Mg4Pd5Au4 (space group P-1), Zn substituting for Pd (next to 3 Au, 5 Mg and 4 Pd), 1 in 10 by DFT (r2SCAN) -> DOS within ~0.4 eV of EF 0.311 states/eV per atom
Fe2CoNi5 (space group Pbam), neutral Ni-on-Co antisite, 32-atom cell by DFT (r2SCAN) -> DOS within ~0.4 eV of EF 0.542 states/eV per atom, spin polarization near EF -50.08 %, net magnetic moment of the simulation cell (spin only) 44.41 Bohr magnetons, largest atomic spin magnetic moment 3.165 Bohr magnetons
La2FeGa10 (space group #69), point defect Zn_Ga (site 2 of 4), 1 in 20 by DFT-PBEsol (remark: not the ground state) -> DOS within ~0.4 eV of EF 0.456 states/eV per atom, spin polarization near EF -36.00 %, net magnetic moment of the simulation cell (spin only) 2.271 Bohr magnetons, largest atomic spin magnetic moment 1.219 Bohr magnetons
NbIn (space group #139), point defect Pb_In, 1 in 12 by MS0 (remark: doubtful: the cells may differ in a second way, such as a distortion that only some of them made, so their differences needn't come from the stated change) -> DOS within ~0.4 eV of EF 0.561 states/eV per atom
V5Al3 (space group #12), point defect Nb_V (next to 4 Al and 8 V), 1 in 20 by hybrid DFT (HSE06) -> DOS within ~0.4 eV of EF 0.511 states/eV per atom
Sc3Zr3MnBiSb (space group #174) by DFT-PBEsol (remark: doubtful: it relaxed to a cell whose proportions differ from the given one's by over 8%) -> DOS within ~0.4 eV of EF 1.108 states/eV per atom, spin polarization near EF 2.87 %, largest atomic spin magnetic moment 0.845 Bohr magnetons, energy relative to the composition-weighted average of Sc3Zr3MnSb2 and Sc3Zr3MnBi2 in their P-62m forms 0.382 meV atom⁻¹
TaPt (space group Pmma) by TASK -> DOS within ~0.4 eV of EF 0.697 states/eV per atom
Ca2RhPt3Sn4 (space group #115), neutral point defect Pt_Sn (site 2 of 3), 30-atom cell by hybrid DFT (HSE06) -> DOS within ~0.4 eV of EF 0.404 states/eV per atom
ordered Ni2Ge0.75Si0.25 (space group #44), neutral point defect V_Ni (site 1 of 5), 36-atom cell by DFT-PBEsol -> DOS within ~0.4 eV of EF 0.558 states/eV per atom
Hf4ZrS9Te (space group #156), neutral point defect V_S (site 5 of 9), 45-atom cell by r2SCAN+D3(BJ) -> DOS within ~0.4 eV of EF 0.282 states/eV per atom
Mg2Ga (space group R32), neutral Mg vacancy (next to 6 Ga and 6 Mg), 24-atom cell by HSEsol -> DOS within ~0.4 eV of EF 0.351 states/eV per atom
Sr2In (space group #139), neutral point defect V_In, 27-atom cell by DFT-PBEsol -> DOS within ~0.4 eV of EF 0.841 states/eV per atom
W2Ru5Cu (space group #38) by DFT (r2SCAN) -> DOS within ~0.4 eV of EF 0.723 states/eV per atom
inverse Heusler Fe2CoAl, point defect Ge_Al, 1 in 8 by SOGGA -> DOS within ~0.4 eV of EF 0.807 states/eV per atom, net magnetic moment of the simulation cell (spin only) 38.52 Bohr magnetons, largest atomic spin magnetic moment 2.508 Bohr magnetons
PtZn7Ag (space group #42) by hybrid DFT (HSE06) -> DOS within ~0.4 eV of EF 0.214 states/eV per atom, energy relative to the composition-weighted average of PtZn8 and PtAg8 in their I4/mmm forms -28.27 meV atom⁻¹
LaZnAl (space group #12) by DFT-PBEsol -> DOS within ~0.4 eV of EF 0.593 states/eV per atom
Ti3Ta3Ge4 (space group #5), neutral point defect Ge_Ta (6-fold site), 30-atom cell by r2SCAN+SOC -> DOS within ~0.4 eV of EF 0.437 states/eV per atom
Ag3Cu2Pt2 (space group Fmmm) by DFT-PBEsol -> DOS within ~0.4 eV of EF 0.433 states/eV per atom, energy relative to the composition-weighted average of Ag3Cu4 and Ag3Pt4 in their I4/mmm forms -70.40 meV atom⁻¹
Ba4Ge2O (space group #11), point defect As_Ge (site 2 of 2), 25% As by DFT (r2SCAN) -> DOS within ~0.4 eV of EF 0.373 states/eV per atom
La2Au4GaSi3 (space group P-4m2), Pb substituting for Si (4-fold site), 1 in 12 by DFT-PBEsol -> DOS within ~0.4 eV of EF 0.362 states/eV per atom
Hf4SnSe9Te (space group Cm) by rVV10 -> DOS within ~0.4 eV of EF 0.197 states/eV per atom
ZrTi2PdSi4 (space group #6) by DFT (LDA) -> DOS within ~0.4 eV of EF 0.515 states/eV per atom
ordered Ge0.5Si3.5C (space group #160), neutral point defect V_Si (site 2 of 7), 30-atom cell by TM -> DOS within ~0.4 eV of EF 0.178 states/eV per atom
C15 NbCr2 by TPSS -> DOS within ~0.4 eV of EF 1.123 states/eV per atom